DFT results

## silanol-terminated SiO2 (α-cristobalite, (101) face) with 4.9 single ≡Si–OH sites per nm², surface O atom (bonded to H and Si, and to Hf of the adsorbate; donating an H bond to O; 0.1 Å below the adsorbate-free surface's top heavy atom) beside the adsorbed product of the step O-HfI3* + H2O → O-HfI2(OH)* + HI (earlier: HfI4 binds at O-H and loses I as HI), adsorbate coverage of 0.61 per nm²
PBEsol ΔSCF on r2SCAN+rVV10 geometries results
remark: its lab check passed, but had no case like this; the product may have lower forms
O 1s binding energy (referenced to the vacuum level of the adsorbate-free surface, calibrated to one measured line): 539.26 eV
O 1s core-level shift with respect to the substrate line: 1.32 eV